formula & space group & system & theory & remark & result \\
\hline
gas-phase reaction HfI4 + SiCl(OSiH3)3 → HfClI3 + SiI(OSiH3)3 & - & second reactant: a molecular model of a chloride; surface modeled: silica & CCSD(T)//ωB97X-D3(BJ) & not checked against measurements & reaction enthalpy at 298 K 9.6 kJ/mol \\
gas-phase dissociation Ge(allyl)Cl3 → Ge(allyl)Cl2 + Cl & - & - & ωB97M-V//ωB97X-D3(BJ) & not checked against measurements & bond dissociation energy at 0 K 3.96 eV \\
amorphous indium-gallium oxide (1:1 In:Ga) & - & Ga atom (bonded to 4 O at 1.83 to 1.90 Å) (the higher in coupling of 2 such), undefected host, quenched structure no. 3 & HSE06 on r2SCAN geometries & such values missed their lab check; a learned potential made the glass & quadrupole coupling C_Q of ⁷¹Ga 17.7 MHz \\
amorphous In-Zn oxide (In:Zn = 1:2) & - & Zn atom (bonded to 4 O at 1.91 to 2.12 Å), defect-free, quenched sample 2 & HSE06 on r2SCAN geometries & such values missed their lab check; a learned potential made the glass & quadrupole coupling C_Q of ⁶⁷Zn 14.7 MHz \\
Cl at the coincidence interface of Rh(111) with Ta-terminated WC-type TaN(0001) & - & one solute atom per 1.00 nm², matched at 16:13 surface cells, rotated by 13.9°, TaN strained by 1.5% and 1.5% & DFT-r2SCAN & not checked against measurements; an idealized interface, with no sites tried inside the TaN; the host has moments that may be an artifact; the conductor would break within itself first & free-surface segregation energy from a substitutional site in bulk Rh (negative if bound) (solute on the Rh fracture surface) -5.01 eV \\
beta-Ga2O3 & C2/m & C on Ga's site, tetrahedral Ga site, charge +1, C relaxed off the site, no free-carrier scattering, averaged over directions & r2SCAN + T-matrix and Boltzmann transport & this method missed its lab check on dopants that give free carriers; the defect's scattering is probably a little low & lattice thermal conductivity at 300 K (1e17 defects/cm³) 18.7 W/(m K); lattice thermal conductivity at 300 K (1e18 defects/cm³) 18.7 W/(m K); lattice thermal conductivity at 300 K (1e19 defects/cm³) 18.2 W/(m K); lattice thermal conductivity at 300 K (1e20 defects/cm³) 15.1 W/(m K); lattice thermal conductivity at 300 K (1e21 defects/cm³) 8.20 W/(m K) \\
bare Ru(0001) & - & reaction Ru(cymene)(chd) → C16H21Ru* + H* (by C-H scission; Ru(cymene)(chd) = (1,3-cyclohexadiene)(p-cymene)ruthenium) at a full inhibitor layer of aniline (bound by aniline → C6H6N* + ½ H2; 1.9 per nm²), less one molecule per cell,, 1.57 nm² cell, gas at 10 Pa & transition-state theory on optB88-vdW//r2SCAN+rVV10 & not checked against measurements; a higher saddle may lie on the way; crowded by its periodic images; with estimated vibrations & Arrhenius activation energy of the reaction from the adsorbed state (250 °C) 0.39 eV; log10 of the rate constant of the reaction from the adsorbed state in s⁻¹ (250 °C) 9.3 \\
(111) crystal plane of beta-phase PbF$_2$, as a surface & - & reaction Pb* + 2 F* + Al(CH3)3(g) → Pb vacancy + PbF(CH3)(g) + AlF(CH3)2(g) at a top Pb atom (originally bonded to 7 F), A = 1.35 nm² per surface cell & ωB97M-V//r2SCAN+rVV10 & r2SCAN+rVV10 missed its lab check on which materials etch; the vacancy's form may be peculiar to r2SCAN+rVV10 & overall reaction energy per atom removed 2.28 eV \\
bond scission of adsorbed CH$_3$CH that gives CH$_2$CH* and H* on copper (111) & - & - & RPBE//rev-vdW-DF2 & - & activation barrier from the adsorbed reactant 1.00 eV \\
In$_2$O$_3$ in the amorphous state & - & O atom (bonded to 4 In; 3.89 Å from the defect) at an O vacancy (charge +2; the missing O was bonded to 4 In; nearest metals In at 2.0 Å, In at 2.4 Å, In at 2.5 Å, In at 2.7 Å and In at 3.2 Å) & DFT-r2SCAN & such values missed their lab check; a learned potential made the glass; includes a lasting rearrangement of the glass & quadrupole coupling C_Q of ¹⁷O -2.67 MHz; field-gradient asymmetry η 0.62 \\
fully H-covered 4H-SiC(0001) (one adatom on each surface Si site) & - & surface C atom (bonded to 4 Si, and to Ru of the adsorbate; 0.6 Å below the adsorbate-free surface's top heavy atom) beside reacted RuO4 (split into ORu (on C and Si) and 3 × OH (with H from the slab, on Si)), at a coverage of 1.02/nm² & PBEsol ΔSCF on r2SCAN+rVV10 geometries & its lab check passed, but had no case like this; other products may be lower & core-level C 1s binding energy (from the vacuum level of the adsorbate-free surface, calibrated to one measured line) 288.45 eV; core-level C 1s binding-energy shift (relative to the substrate's own line) 0.29 eV \\
a-SiO$_2$ surface with OH coverage of 4.1 nm⁻² & - & etch step (*O)SiF3 + CF4(g) → *OCF3 + SiF4(g) (CF4 breaking the last Si-O back bond; once the site has reacted with 2 HF), reacting Si initially has nearest neighbors F at 1.56, 1.57 and 1.57 Å and O at 1.60 Å and loses its bond to the one at 1.60 Å, 1.45 nm² cell & r2SCAN+rVV10 & one patch of a glass that a learned potential made; one site of one small amorphous model; the surface is metastable, as it has a lower form & Si-F distance at the transition state (a bond that the reaction forms) 1.68 Å; O-C distance at the transition state (a bond that the reaction forms) 2.59 Å; F-C distance at the transition state (a bond that the reaction breaks) 2.37 Å; Si-O distance at the transition state (a bond that the reaction breaks) 1.68 Å \\
the aqueous reaction CH3C(O)OOH + SiH(SiH3)(OSiH3)2 → CH3COOH + Si(OH)(SiH3)(OSiH3)2 & - & undissociated molecules at 1 mol/L in pure water, no explicit solvent & PBE0-D3(BJ)/SMD//B3LYP-D4 & checked against only a few measurements & Gibbs energy of reaction at 25 °C -442.9 kJ/mol \\
phosphosilicate glass (PSG) with P:Si = 1:8 (Si$_{32}$P$_4$O$_{74}$ model) & - & reaction Si-O + H2 → Si-H + H-O of one molecule with one Si-O bond, for cleavage of one 1.63 Å bond selected for a low transition-state energy, where the attacked Si has 4 O neighbors and the departing O has 2 Si neighbors, with an Si–O–Si angle of 132° & PBE0-D3(BJ) on r2SCAN+rVV10 geometries & not checked against measurements; the glass is a bond-switching model & energy of the molecule beside the bond before it reacts (relative to the free gas and the empty glass) -0.15 eV \\
Hf(OMe)4 adsorbed on bare monoclinic WO3(001) & - & coverage 0.92 per nm², intact & r2SCAN+rVV10 & not checked against measurements; partly dissociated, with a bond stretched by over 18%; counts from the monomer, though the vapour can be largely dimers & adsorption energy (negative if bound) -2.67 eV \\
amorphous indium-zinc oxide (5:1 In:Zn) & - & O atom (neighbours Zn at 1.97 Å (which has 4 O), In at 2.15 Å (5 O), In at 2.19 Å (5 O), In at 2.34 Å (6 O); 2.63 Å from the defect) at an O vacancy holding two H (charge +1; as two H on metals; the missing O was bonded to 4 In and 1 Zn; nearest metals Zn at 1.9 Å, In at 2.4 Å, In at 2.6 Å, In at 2.8 Å and In at 2.8 Å) & LAK on r2SCAN geometries & a learned potential made the glass; the structure isn't a minimum in HSE06; this form is never the stable one in HSE06 & isotropic ¹⁷O hyperfine coupling -18.4 MHz; principal ¹⁷O hyperfine value (smallest in size) -8.1 MHz; principal ¹⁷O hyperfine value (middle in size) -8.3 MHz; principal ¹⁷O hyperfine value (largest in size) -38.7 MHz \\